{"formula": "Ga3In4N3Sb4", "sg": "Cm", "case": "at a pressure of 1.5 GPa", "xc": "r²SCAN", "calculated energy gap [eV]": 0.0}